Formula & Case & Method & Remark & Site-averaged aa component of the O Born effective charge tensor [e] & Average Born effective charge of O along the b axis [e] & Average c-axis Born charge of oxygen [e] \\
\hline
perovskite-type CaTiO3 in which lanthanum replaces 2 of the calcium atoms and aluminum replaces 2 of the titanium atoms in 8 formula units & one quasirandom arrangement, vanishing stress tensor, sp. gr. P1, pseudocubic directions labeled so that a ≤ b ≤ c & PBEsol on r²SCAN+rVV10 geometries & not checked against measurements & -2.86 & -2.86 & -2.90 \\
SrHfO3 in its perovskite form & (001) thin film at a biaxial misfit strain of 0%, Pnma symmetry, a ≤ b in pseudocubic notation & PBEsol on r²SCAN+rVV10 geometries & not checked against measurements & -2.75 & -2.73 & -2.75 \\
a (110) superlattice of rutile TiO2 and SiO2 & 3 and 1 cation planes in turn, stress-free, space group Pmma, the ideal rutile cell's axes a ≤ b & PBEsol on r²SCAN+rVV10 geometries & not checked against measurements; functionals give different space groups & -2.74 & -2.74 & -3.41 \\
Ruddlesden-Popper Ba2SnO4 & stress-free, space group I4/mmm, the ideal Ruddlesden-Popper cell's axes a ≤ b & PBEsol on r²SCAN+rVV10 geometries & not checked against measurements & -2.41 & -2.41 & -2.37 \\
SrTiO3 in its perovskite form & (001) film clamped to the lattice of SrRuO3, space group Cc, pseudocubic axes a ≤ b & PBEsol on r²SCAN+rVV10 geometries & not checked against measurements; its symmetry isn't settled & -3.18 & -3.18 & -3.25 \\
perovskite LaScO3 & (001) film at -3% biaxial strain, space group P21/m, pseudocubic axes a ≤ b & PBEsol on r²SCAN+rVV10 geometries & not checked against measurements & -2.82 & -2.70 & -2.76 \\
BaZrO3 in its perovskite form & (001) film at +1% biaxial strain, space group Fmmm, pseudocubic axes a ≤ b & PBEsol on r²SCAN+rVV10 geometries & not checked against measurements; its symmetry isn't settled & -2.94 & -2.92 & -2.98 \\
NaTaO3 in its perovskite form & (001) thin film at a biaxial misfit strain of -1%, Pnma symmetry, a ≤ b in pseudocubic notation & PBEsol on r²SCAN+rVV10 geometries & not checked against measurements & -3.12 & -3.12 & -3.12 \\
MgO:Ca (rock salt, 8 Ca_Mg in 16 f.u.) & one quasirandom arrangement, vanishing stress tensor, sp. gr. P1, pseudocubic directions labeled so that a ≤ b ≤ c & PBEsol on r²SCAN+rVV10 geometries & not checked against measurements & -2.20 & -2.21 & -2.21 \\
a (111) superlattice of perovskite SrTiO3 and LaScO3 & 2 and 2 cation planes in turn, stress-free, space group P1, pseudocubic axes a ≤ b ≤ c & PBEsol on r²SCAN+rVV10 geometries & not checked against measurements & -2.85 & -2.89 & -2.90 \\
(111)-oriented SrTiO3/BaZrO3 perovskite superlattice & 3 and 1 cation planes in turn, stress-free, space group R3, pseudocubic axes a ≤ b ≤ c & PBEsol on r²SCAN+rVV10 geometries & not checked against measurements & -3.17 & -3.17 & -3.17 \\
rutile-type TiO2 with 5 Sn substituted for Ti per 8 formula units & single quasirandom supercell relaxed to zero stress, Imm2, referred to the ideal rutile cell with a ≤ b & PBEsol on r²SCAN+rVV10 geometries & not checked against measurements & -2.40 & -2.40 & -2.79 \\